an isolated pair of neutral Co and W atoms, lowest electronic state found, head-on collision, by centre-of-mass energy by scalar-relativistic LDA (remark: not checked against measurements) → turning-point distance for a collision energy of 300 eV 0.842 Å, turning-point distance for a collision energy of 1000 eV 0.640 Å, turning-point distance for a collision energy of 3000 eV 0.4664 Å
an isolated pair of neutral Li and Se atoms, lowest electronic state found, head-on collision, by centre-of-mass energy by scalar-relativistic MP2 (remark: not checked against measurements) → turning-point distance for a collision energy of 1 eV 1.540 Å, turning-point distance for a collision energy of 3 eV 1.428 Å, turning-point distance for a collision energy of 10 eV 1.209 Å, turning-point distance for a collision energy of 30 eV 0.935 Å, turning-point distance for a collision energy of 100 eV 0.667 Å, turning-point distance for a collision energy of 300 eV 0.4674 Å
neutral Mo atom interacting with a second neutral Mo atom in vacuum, lowest-energy state found, zero impact parameter, as a function of c.m. collision energy by scalar-relativistic PBE0 (remark: not checked against measurements) → turning-point distance for a collision energy of 1000 eV 0.670 Å, turning-point distance for a collision energy of 3000 eV 0.4755 Å
isolated neutral N–Cu diatomic system, lowest-energy state found, zero impact parameter, as a function of c.m. collision energy by scalar-relativistic PBE0 (remark: not checked against measurements) → turning-point distance for a collision energy of 1 eV 1.365 Å, turning-point distance for a collision energy of 3 eV 1.289 Å, turning-point distance for a collision energy of 10 eV 1.142 Å, turning-point distance for a collision energy of 30 eV 0.956 Å, turning-point distance for a collision energy of 100 eV 0.727 Å, turning-point distance for a collision energy of 300 eV 0.543 Å
an isolated pair of neutral Ar and Xe atoms, lowest electronic state found, head-on collision, by centre-of-mass energy by scalar-relativistic MP2 (remark: the same calculation in r2SCAN missed its lab check on noble gases' repulsion below 80 eV) → turning-point distance for a collision energy of 1000 eV 0.603 Å, turning-point distance for a collision energy of 3000 eV 0.4069 Å
isolated neutral Ar–Kr diatomic system, lowest-energy state found, zero impact parameter, as a function of c.m. collision energy by scalar-relativistic ωB97M-V (remark: the same calculation in r2SCAN missed its lab check on noble gases' repulsion below 80 eV) → turning-point distance for a collision energy of 1000 eV 0.537 Å, turning-point distance for a collision energy of 3000 eV 0.3622 Å
isolated neutral B–Sb diatomic system, lowest-energy state found, zero impact parameter, as a function of c.m. collision energy by scalar-relativistic LDA (remark: not checked against measurements) → turning-point distance for a collision energy of 1 eV 1.512 Å, turning-point distance for a collision energy of 3 eV 1.446 Å, turning-point distance for a collision energy of 10 eV 1.300 Å, turning-point distance for a collision energy of 30 eV 1.092 Å, turning-point distance for a collision energy of 100 eV 0.828 Å, turning-point distance for a collision energy of 300 eV 0.613 Å
isolated neutral Se–Mo diatomic system, lowest-energy state found, zero impact parameter, as a function of c.m. collision energy by scalar-relativistic MP2 (remark: not checked against measurements) → turning-point distance for a collision energy of 1 eV 1.783 Å, turning-point distance for a collision energy of 3 eV 1.714 Å, turning-point distance for a collision energy of 10 eV 1.573 Å, turning-point distance for a collision energy of 30 eV 1.382 Å, turning-point distance for a collision energy of 300 eV 0.870 Å, turning-point distance for a collision energy of 1000 eV 0.626 Å
an isolated pair of neutral P and I atoms, lowest electronic state found, head-on collision, by centre-of-mass energy by scalar-relativistic CCSD(T) (remark: not checked against measurements) → turning-point distance for a collision energy of 1 eV 1.897 Å, turning-point distance for a collision energy of 3 eV 1.810 Å, turning-point distance for a collision energy of 10 eV 1.634 Å, turning-point distance for a collision energy of 30 eV 1.407 Å, turning-point distance for a collision energy of 100 eV 1.099 Å, turning-point distance for a collision energy of 300 eV 0.822 Å
isolated neutral B–Zr diatomic system, lowest-energy state found, zero impact parameter, as a function of c.m. collision energy by scalar-relativistic r2SCAN (remark: not checked against measurements; r2SCAN's free Zr atom has a configuration that isn't the lowest in CCSD(T)) → turning-point distance for a collision energy of 1 eV 1.473 Å, turning-point distance for a collision energy of 3 eV 1.391 Å, turning-point distance for a collision energy of 10 eV 1.229 Å, turning-point distance for a collision energy of 30 eV 1.032 Å, turning-point distance for a collision energy of 100 eV 0.797 Å
isolated neutral In–W diatomic system, lowest-energy state found, zero impact parameter, as a function of c.m. collision energy by scalar-relativistic ωB97M-V (remark: not checked against measurements) → turning-point distance for a collision energy of 300 eV 0.979 Å, turning-point distance for a collision energy of 1000 eV 0.738 Å, turning-point distance for a collision energy of 3000 eV 0.543 Å
isolated neutral Li–Ge diatomic system, lowest-energy state found, zero impact parameter, as a function of c.m. collision energy by scalar-relativistic MP2 (remark: not checked against measurements) → turning-point distance for a collision energy of 1000 eV 0.2717 Å, turning-point distance for a collision energy of 3000 eV 0.1616 Å
an isolated pair of neutral Be and Ru atoms, lowest electronic state found, head-on collision, by centre-of-mass energy by scalar-relativistic CCSD(T) (remark: not checked against measurements) → turning-point distance for a collision energy of 1 eV 1.479 Å, turning-point distance for a collision energy of 3 eV 1.386 Å, turning-point distance for a collision energy of 10 eV 1.208 Å, turning-point distance for a collision energy of 30 eV 0.988 Å, turning-point distance for a collision energy of 100 eV 0.752 Å, turning-point distance for a collision energy of 300 eV 0.543 Å
isolated neutral He–La diatomic system, lowest-energy state found, zero impact parameter, as a function of c.m. collision energy by scalar-relativistic PBE0 (remark: not checked against measurements) → turning-point distance for a collision energy of 1 eV 1.877 Å, turning-point distance for a collision energy of 3 eV 1.607 Å, turning-point distance for a collision energy of 10 eV 1.292 Å, turning-point distance for a collision energy of 30 eV 0.991 Å, turning-point distance for a collision energy of 100 eV 0.707 Å, turning-point distance for a collision energy of 300 eV 0.4855 Å
isolated neutral S–Hg diatomic system, lowest-energy state found, zero impact parameter, as a function of c.m. collision energy by scalar-relativistic r2SCAN (remark: not checked against measurements) → turning-point distance for a collision energy of 1 eV 1.883 Å, turning-point distance for a collision energy of 3 eV 1.765 Å, turning-point distance for a collision energy of 10 eV 1.570 Å, turning-point distance for a collision energy of 30 eV 1.344 Å, turning-point distance for a collision energy of 100 eV 1.074 Å, turning-point distance for a collision energy of 300 eV 0.842 Å
an isolated pair of neutral V and Au atoms, lowest electronic state found, head-on collision, by centre-of-mass energy by scalar-relativistic LDA (remark: not checked against measurements) → turning-point distance for a collision energy of 1 eV 1.775 Å, turning-point distance for a collision energy of 3 eV 1.700 Å, turning-point distance for a collision energy of 10 eV 1.543 Å, turning-point distance for a collision energy of 30 eV 1.339 Å, turning-point distance for a collision energy of 100 eV 1.087 Å, turning-point distance for a collision energy of 300 eV 0.863 Å
isolated neutral Kr–Ru diatomic system, lowest-energy state found, zero impact parameter, as a function of c.m. collision energy by scalar-relativistic CCSD(T) (remark: not checked against measurements) → turning-point distance for a collision energy of 3000 eV 0.4637 Å
isolated neutral N–Hf diatomic system, lowest-energy state found, zero impact parameter, as a function of c.m. collision energy by scalar-relativistic ωB97M-V (remark: not checked against measurements; lacks spin-orbit coupling, which matters here) → turning-point distance for a collision energy of 1 eV 1.334 Å, turning-point distance for a collision energy of 3 eV 1.294 Å, turning-point distance for a collision energy of 10 eV 1.196 Å, turning-point distance for a collision energy of 30 eV 1.048 Å, turning-point distance for a collision energy of 100 eV 0.848 Å
isolated neutral Mo–Cs diatomic system, lowest-energy state found, zero impact parameter, as a function of c.m. collision energy by scalar-relativistic Hartree-Fock (remark: not checked against measurements) → turning-point distance for a collision energy of 1000 eV 0.717 Å, turning-point distance for a collision energy of 3000 eV 0.514 Å
isolated neutral F–Ru diatomic system, lowest-energy state found, zero impact parameter, as a function of c.m. collision energy by scalar-relativistic MP2 (remark: not checked against measurements) → turning-point distance for a collision energy of 1000 eV 0.4612 Å, turning-point distance for a collision energy of 3000 eV 0.3014 Å
isolated neutral Na–Co diatomic system, lowest-energy state found, zero impact parameter, as a function of c.m. collision energy by scalar-relativistic CCSD(T) (remark: not checked against measurements) → turning-point distance for a collision energy of 1000 eV 0.4174 Å
isolated neutral Na–Cs diatomic system, lowest-energy state found, zero impact parameter, as a function of c.m. collision energy by scalar-relativistic PBE0 (remark: not checked against measurements; the basis may hold a barely bound electron too tightly) → turning-point distance for a collision energy of 3000 eV 0.3509 Å
isolated neutral Ca–Ge diatomic system, lowest-energy state found, zero impact parameter, as a function of c.m. collision energy by scalar-relativistic ωB97M-V (remark: not checked against measurements) → turning-point distance for a collision energy of 1000 eV 0.526 Å, turning-point distance for a collision energy of 3000 eV 0.3574 Å
isolated neutral H–Si diatomic system, lowest-energy state found, zero impact parameter, as a function of c.m. collision energy by scalar-relativistic LDA (remark: not checked against measurements) → turning-point distance for a collision energy of 1 eV 1.023 Å, turning-point distance for a collision energy of 3 eV 0.957 Å, turning-point distance for a collision energy of 10 eV 0.817 Å, turning-point distance for a collision energy of 30 eV 0.626 Å, turning-point distance for a collision energy of 100 eV 0.3829 Å, turning-point distance for a collision energy of 300 eV 0.2196 Å
isolated neutral H–Cs diatomic system, lowest-energy state found, zero impact parameter, as a function of c.m. collision energy by scalar-relativistic CCSD(T) (remark: not checked against measurements) → turning-point distance for a collision energy of 1000 eV 0.214 Å, turning-point distance for a collision energy of 3000 eV 0.1138 Å
isolated neutral Ar–Sr diatomic system, lowest-energy state found, zero impact parameter, as a function of c.m. collision energy by scalar-relativistic CCSD(T) (remark: not checked against measurements) → turning-point distance for a collision energy of 1 eV 2.503 Å, turning-point distance for a collision energy of 3 eV 2.152 Å, turning-point distance for a collision energy of 10 eV 1.794 Å, turning-point distance for a collision energy of 30 eV 1.458 Å, turning-point distance for a collision energy of 300 eV 0.810 Å, turning-point distance for a collision energy of 1000 eV 0.544 Å
isolated neutral Pd–Xe diatomic system, lowest-energy state found, zero impact parameter, as a function of c.m. collision energy by scalar-relativistic PBE0 (remark: not checked against measurements) → turning-point distance for a collision energy of 1 eV 2.103 Å, turning-point distance for a collision energy of 3 eV 1.956 Å, turning-point distance for a collision energy of 10 eV 1.736 Å, turning-point distance for a collision energy of 30 eV 1.499 Å, turning-point distance for a collision energy of 100 eV 1.227 Å, turning-point distance for a collision energy of 300 eV 0.986 Å
isolated neutral Ar–Zn diatomic system, lowest-energy state found, zero impact parameter, as a function of c.m. collision energy by scalar-relativistic LDA (remark: not checked against measurements) → turning-point distance for a collision energy of 1000 eV 0.506 Å, turning-point distance for a collision energy of 3000 eV 0.3364 Å
isolated neutral I–Hg diatomic system, lowest-energy state found, zero impact parameter, as a function of c.m. collision energy by scalar-relativistic MP2 (remark: not checked against measurements) → turning-point distance for a collision energy of 1000 eV 0.782 Å, turning-point distance for a collision energy of 3000 eV 0.574 Å
isolated neutral Mg–Al diatomic system, lowest-energy state found, zero impact parameter, as a function of c.m. collision energy by scalar-relativistic CCSD(T) (remark: not checked against measurements) → turning-point distance for a collision energy of 1 eV 2.154 Å, turning-point distance for a collision energy of 3 eV 1.898 Å, turning-point distance for a collision energy of 10 eV 1.488 Å, turning-point distance for a collision energy of 30 eV 1.103 Å, turning-point distance for a collision energy of 100 eV 0.801 Å, turning-point distance for a collision energy of 300 eV 0.588 Å
an isolated pair of neutral O and Ru atoms, lowest electronic state found, head-on collision, by centre-of-mass energy by scalar-relativistic Hartree-Fock (remark: not checked against measurements) → turning-point distance for a collision energy of 1 eV 1.455 Å, turning-point distance for a collision energy of 3 eV 1.380 Å, turning-point distance for a collision energy of 10 eV 1.225 Å, turning-point distance for a collision energy of 30 eV 1.035 Å, turning-point distance for a collision energy of 100 eV 0.824 Å, turning-point distance for a collision energy of 300 eV 0.642 Å
isolated neutral Kr–Zr diatomic system, lowest-energy state found, zero impact parameter, as a function of c.m. collision energy by scalar-relativistic Hartree-Fock (remark: not checked against measurements) → turning-point distance for a collision energy of 1000 eV 0.634 Å, turning-point distance for a collision energy of 3000 eV 0.4548 Å